DFT results

Formula	Space group	System	Method	Lowest optical phonon frequency at Γ (imaginary shown as negative) [1/cm]
Si2H2Cl4	P21/c	-	rVV10	36.00
Ti2Ni4ZnAl	P-3m1, trigonal	-	HSE	89.88
Mg2ScAu2Ga2	R-3m, rhombohedral	-	PET-OMat-S (machine-learned potential)	62.18
CsKSF6	P312, trigonal	-	SevenNet-l3i5 (machine-learned potential)	-236.4
Hf4Ga3Al	Pmm2, orthorhombic	-	PET-OMat-S (machine-learned potential)	53.26
HfBi	P213	-	PET-OMAD-S (machine-learned potential)	62.62
C4H4N8O2	P21/c, monoclinic	under an applied pressure of 3 GPa	HSE06+D3(BJ)	62.52
CrFeRhGe	F-43m, cubic	-	MACE-MPA-0 (machine-learned potential)	162.3
La3Au3Sb2AsH3	R3, rhombohedral	-	GGA-PBEsol	48.09
LaCoH5	Immm	-	PET-OMat-S (machine-learned potential)	120.4
Sn4PbSiN2	P2/m, monoclinic	-	GGA-PBEsol	-210.2
MnFeZn4	Immm	-	MACE-MPA-0 (machine-learned potential)	35.68